DFT results

When hexagonal molybdenum monophosphide is calculated with r2SCAN meta-GGA, the electronic DOS in a window of about ±0.2 eV centered on the Fermi energy is 0.379 states/eV per atom and the Fermi-surface average of vF is 6.299 10⁵ m/s.
When ZnPbSSe in P3m1, trigonal is calculated with PET-MAD-S 1.6 (machine-learned potential), the formation energy per atom is -0.6 eV per atom.
When MoCrN2 in P-3m1, trigonal ((0001)-plane biaxial strain: +2.4%) is calculated with WC (remark: doubtful), the electronic DOS in a window of about ±0.2 eV centered on the Fermi energy is 0.721 states/eV per atom and the Fermi-surface average of vF is 4.038 10⁵ m/s.
When SnAl3 in P63/mmc, hexagonal is calculated with LDA (VWN), the electronic DOS in a window of about ±0.2 eV centered on the Fermi energy is 0.513 states/eV per atom.